Simulation summary

- gaseous NbCl4(OtBu), name: (tert-butoxo)tetrachloroniobium: ωB97X-D3(BJ) Nb Hirshfeld charge 0.80 e, algebraically smallest Hirshfeld charge of an individual chlorine atom -0.23 e, highest q_Hirshfeld among the Cl atoms -0.19 e, Hirshfeld charge of the tert-butoxy group 0.04 e